Simulation summary

compound	space group	functional	result
Hf2V2GeSi	P4mm	PBE	formation energy -0.7 eV/atom
MoNbO4	Cmmm	PBEsol+U	calculated band gap 0.0 eV